First-principles data

PBEsol gives the (110) surface of SrCa5Zn4 (space group P4/mmm) (10.4 Å film) an electron work function of 2.96 eV.

PBEsol gives the (11-20) Pd2NiGe4 surface (space group R-3m) (slab thickness = 3.9 Å) an electron work function of 4.79 eV.

r²SCAN predicts that the (010) surface of NbPtGe (space group Pnma) (9.8 Å film) has an electron work function of 4.56 eV.

PBEsol gives the (100) Fe3Ni4Ga surface (space group I4/mmm) (slab thickness = 7.1 Å) an electron work function of 4.75 eV.

r²SCAN predicts that the (001) Ta10W surface (space group C2/m) (slab thickness = 18.5 Å) has an electron work function of 3.91 eV.

PBEsol predicts that the (101) surface of Hf5TaFe4 (space group P4/mmm) (9.2 Å film) has an electron work function of 4.01 eV.

PBEsol+D3(BJ)-ATM predicts that the (010) VAu surface (space group P2_1/m) (slab thickness = 8.2 Å) has an electron work function of 4.34 eV.

r²SCAN predicts that the (110) CuAuSn surface (space group F-43m) (slab thickness = 8.6 Å) (remark: doubtful) has an electron work function of 4.56 eV.